DFT results

Calculations on BaTaSbO6 in P-31c (at 600 K) with r2SCAN yield a cubic anharmonicity of the forces at classical thermal amplitudes as a percentage of the harmonic term of 20, a 4ph percentage of the scattering rate of heat-carrying modes of 14 and a percentage of κ_lat carried by phonon coherences of 15.

With r2SCAN, we obtain for BeCd3S4 in #121 (temp. 300 K) a cubic anharmonicity of the forces at classical thermal amplitudes as a percentage of the harmonic term of 21, a 4ph percentage of the scattering rate of heat-carrying modes of 15 and a percentage of κ_lat carried by phonon coherences of 1.